DFT results

compound, symmetry, case, functional, calculated VBM–CBM gap [eV]
HfCl4, "P2/c, no. 13", +2% biaxial strain in the (001) plane, HSE06@PBE, 5.5